Task: estimate the HSE result for monoclinic Cs₃LiAg₂Bi₂ (#12).
Answer: calculated E_gap 1.58 eV